Simulation summary

| Compound | Space group | Case | Functional | Result |
|---|---|---|---|---|
| (100)-oriented MgCd₃Te₄ surface | P4̄3m | - | the study of adsorption in HSE06+D4 (starting from r2SCAN+rVV10's structures) | adsorption energy E_ads of CO calculated using HSE06 with the D4 dispersion correction -0.21 eV |
| Bi₃Ta₁₂O₃₂(AsO₄) | Cm | (001) surface plane | r2SCAN | surface energy σ 0.85 J m-2 |
| (011)-oriented Ni₇Ge₄ surface | Imm2 | no spin | r2SCAN | surface energy σ 1.62 J m-2 |
| Ta4ZnB | P4/nbm | (001) surface | r2SCAN | surface energy σ 2.64 J m-2 |